* Sr2In17 in R-3m: r2SCAN meta-GGA mean Bader charge (Sr) 1.33 e, mean Bader charge (In) -0.16 e
* SrYNiTe3 in C2/m: HSE06 hybrid DFT theoretical band gap 0.84 eV